{"compound": "underdense amorphous InGaZnO₄ of density 5.53 g/cm³", "system": "Zn atom (bonded to 3 O; to 4 O without the defect; 1.80 Å from the defect) at an O vacancy (charge +2; the missing O was bonded to 1 In, 1 Ga and 1 Zn; nearest metals Ga at 1.8 Å, Zn at 1.8 Å, In at 2.2 Å, Zn at 2.8 Å and Zn at 3.3 Å)", "method": "HSE06 on r2SCAN geometries", "remark": "such values missed their lab check; a learned potential made the glass", "⁶⁷Zn quadrupolar coupling constant C_Q [MHz]": 56.0}
{"compound": "amorphous In-Ga-Zn-O (In:Ga:Zn = 1:3:6)", "system": "Zn atom (bonded to 4 O; 3.47 Å from the defect) at an O vacancy (charge 0; the missing O was bonded to 1 In, 2 Ga and 1 Zn; nearest metals Ga at 1.6 Å, Ga at 1.7 Å, Zn at 1.8 Å, In at 2.8 Å and Ga at 3.2 Å)", "method": "HSE06 on r2SCAN geometries", "remark": "such values missed their lab check; a learned potential made the glass", "⁶⁷Zn quadrupolar coupling constant C_Q [MHz]": 37.1}
{"compound": "amorphous In-Zn oxide (In:Zn = 1:3)", "system": "Zn atom (bonded to 4 O at 1.92 to 2.08 Å), defect-free, quenched sample 1", "method": "r²SCAN", "remark": "such values missed their lab check; a learned potential made the glass", "⁶⁷Zn quadrupolar coupling constant C_Q [MHz]": 24.4, "η (EFG)": 0.69}